WReO6 (P4/mmm) by PBE (remark: doubtful: it includes the strain energy of another functional's geometry) => E_form -1.89 eV atom⁻¹
Hf₃SiO₈ (Cmmm), Pmmn order by SevenNet-0 (machine-learned potential) => energy per atom referenced to the Immm atomic arrangement -6.390 meV atom⁻¹
Ta3VO10 (Amm2), -1.6% biaxial strain in the (001) plane by r²SCAN => atomic volume 15.9 Å³/atom
Mn-Fe-Ni compound MnFeNi (P3m1) by vdW-DF-cx => density of states within about 0.2 eV of the Fermi energy 1.321 states/eV per atom, Fermi-surface average of vF 2.732 10⁵ m/s
Sn₂SiGeSe₈, ultrathin sheet, +2.4% biaxial strain in its plane by HSE06 => valence band maximum below the vacuum level 6.49 eV
Ca-Pd-Cd-Ga compound CaPdCdGa₂ (P4/nmm) by PBEsol => atomic volume 20.1 Å³/atom
cobalt germanide Co₂Ge (Pnma) by SevenNet-0 (machine-learned potential) => atomic volume 11.7 Å³/atom
ordered Ge₀.₂₅Si₀.₇₅O₂ (C2/m), +2.4% biaxial strain in the (001) plane by rigid-ion Morse (force field) => E(ε) − E(0) 17.58 meV atom⁻¹, mean biaxial stress (tension positive) 13.22 GPa
InBAsSb (P3m1) by PW91 => E_form 0.21 eV atom⁻¹
FeNiB2 (I-4m2) by PBE => magnetization M 0.28 μ_B/atom
copper indium aluminum oxide Cu₂InAlO₄ (P3̄m1), +3.6% uniaxial strain along [1-100] by r²SCAN => atomic volume 12.0 Å³/atom
Sr2SO (P4/mmm) by SevenNet-0 (machine-learned potential) => atomic volume 23.0 Å³/atom
Ga7AlP3As5 (Cm), -3% uniaxial strain along [001] by HSE06@PBE => calculated electronic band gap 1.42 eV
ZrTaTe4 (P-3m1), -0.75% uniaxial strain along [11-20] by PBE => calculated electronic band gap 0.00 eV
Zn4TeSe3 (P-43m) by PET-OMAD-S (machine-learned potential) => min. optical phonon freq. at Γ (imag. as negative) 60.49 cm-1
Fe-Pt-Ni compound Fe₃Pt₂Ni₃ (P4̄m2) by LDA => magnetization M 1.36 μ_B/atom